DFT results

We ran r2SCAN on CaCo<sub>2</sub>AsN (space group Cmcm) and found that its incompressibility is 112 GPa. We ran r2SCAN on CuMnVS<sub>4</sub> (copper manganese vanadium sulfide) (space group Imma) and found that its incompressibility is 93 GPa. We ran r2SCAN on LaScIn<sub>6</sub> intermetallic (space group P4/mmm) and found that its incompressibility is 59 GPa. When La<sub>2</sub>MgAu<sub>4</sub>Ge<sub>3</sub> (lanthanum magnesium gold germanide) (space group P-4m2) is calculated with r2SCAN, the incompressibility is 93 GPa.